{"compound": "interface between Cu and GaP(110)", "method": "r²SCAN with HSE06 band edges", "remark": "this method failed a lab check: a barrier's change between two contacts on one III–V crystal; this method failed a lab check: a barrier's change between two nitrides or other such compounds on Si or Ge", "n-SBH [eV]": 1.23, "p-SBH [eV]": 0.999, "measured": "Cu on GaP: Schottky barrier for electrons 1.2 eV (300 K, n-type, highest reported value)"}
{"compound": "solid solution of lead in copper at a temperature of 550 K", "method": "DFT-r2SCAN", "free energy change per solute atom on segregation from the bulk to grain boundaries [eV]": -0.889, "lowest site segregation energy ΔE_seg [eV]": -1.33, "solute-induced volume change ΔV per solute atom [Å3]": 14.3}
{"compound": "SnSe2(0001) (P-3m1) deposited on Ta3N5(001) (Cmcm)", "method": "r²SCAN+rVV10", "separation work [J/m²]": 0.580, "shortest distance across the interface [angstrom]": 2.83, "interfacial dipole energy [eV]": 0.470}
{"compound": "Cmcm Pd3Te2(010) on F-43m ZnS(100), fit 2", "method": "r²SCAN+rVV10", "remark": "this method failed a lab check: work of separation", "separation work [J/m²]": 1.12}
{"compound": "ZrO2(101) (P42/nmc) deposited on BiPO4(10-10) (P3121)", "method": "r²SCAN+rVV10", "shortest distance across the interface [angstrom]": 2.04}
{"compound": "CdTe(100) (F-43m) on a SrSi6N8(100) (Imm2) substrate", "method": "r²SCAN+rVV10 with HSE06 band edges", "valence-band offset (CdTe minus SrSi6N8) [eV]": 1.60, "conduction-band offset (CdTe minus SrSi6N8) [eV]": -1.55}
{"compound": "La2GeI2(0001) (R-3m) deposited on BaS3(101) (P-421m)", "method": "r²SCAN+rVV10", "separation work [J/m²]": 0.215, "shortest distance across the interface [angstrom]": 3.43, "interfacial dipole energy [eV]": 0.115}
{"compound": "2L-LiClO2", "method": "r²SCAN+rVV10", "interfacial work of separation [J/m²]": 0.286, "shear stiffness per unit area [GPa/nm]": 31.4, "interlayer gap between outermost atomic planes [angstrom]": 1.29}
{"compound": "Si0.40625Ge0.59375/Si0.9375Sn0.0625 on Si(001)", "method": "HSE06 with spin–orbit coupling", "conduction-band offset (Si0.9375Sn0.0625 minus Si0.40625Ge0.59375) [eV]": -0.233, "valence-band offset (Si0.40625Ge0.59375 minus Si0.9375Sn0.0625) [eV]": 0.366, "calculated bandgap of Si0.40625Ge0.59375 [eV]": 0.713, "calculated bandgap of Si0.9375Sn0.0625 [eV]": 0.846}
{"compound": "Fm-3m RbBr(110) on P21/c La2SiO5(100), fit 2", "method": "r²SCAN+rVV10", "separation work [J/m²]": 0.539, "shortest distance across the interface [angstrom]": 2.81, "interfacial dipole energy [eV]": 0.462}
{"compound": "CaF2(110) (Fm-3m) on a GdTaO4(001) (P2/c) substrate", "method": "r²SCAN+rVV10 with HSE06 band edges", "remark": "4f levels left out", "valence-band offset (CaF2 minus GdTaO4) [eV]": -2.22, "conduction-band offset (CaF2 minus GdTaO4) [eV]": 1.67}
{"compound": "RbF(100) (Fm-3m) on a La2O2S(01-11) (P-3m1) substrate", "method": "r²SCAN+rVV10 with HSE06 band edges", "valence-band offset (RbF minus La2O2S) [eV]": -4.51, "conduction-band offset (RbF minus La2O2S) [eV]": -0.851}
{"compound": "Cu2GeSe3(010) (Cc) deposited on PbTe(110) (Fm-3m)", "method": "r²SCAN+rVV10", "separation work [J/m²]": 0.448, "shortest distance across the interface [angstrom]": 2.69, "interfacial dipole energy [eV]": 0.727}
{"compound": "NbV2W7", "space_group": "P2/m", "method": "DFT-r2SCAN", "bulk modulus [GPa]": 279}
{"compound": "ErAs(100) (Fm-3m) deposited on CaS(100) (Fm-3m)", "method": "r²SCAN+rVV10", "shortest distance across the interface [angstrom]": 2.83, "interfacial dipole energy [eV]": 1.22}
{"compound": "Pt3Pd on top of a-HfSiO4", "method": "DFT-r2SCAN", "remark": "a learned potential made the glass; this method failed a lab check: effective work function on HfO₂", "metal gate effective work function [eV]": 5.50}